DFT results

Within MACE-MPA-0 (machine-learned potential), W4VN5 [I4/m] is found to have a cell volume per atom of 10 Å^3/atom. Within PBEsol, ZrTi5 [P-6m2] is found to have a cell volume per atom of 18 Å^3/atom.